{"compound": "SrAl2O4", "space_group": "P21", "method": "r2SCANh", "formation energy per atom [eV atom⁻¹]": -3.35, "expt.": "formation enthalpy = -554.98 kcal/mol (298 K)"}
{"compound": "La8Nb7VO32", "space_group": "P2", "method": "r2SCAN+rVV10", "elastic shear modulus [GPa]": 44, "tensile modulus [GPa]": 116}
{"compound": "CuIn2Se4", "space_group": "Fd-3m", "method": "r2SCAN with the coupling to phonons", "γ (r2SCAN) [mJ/(mol K²)]": 10.27}
{"compound": "monoclinic Ca₂NdTaO₆", "space_group": "P2₁, No. 4", "method": "HSE06", "remark": "4f moments left out", "net magnetic moment μ [μB per atom]": 0.00}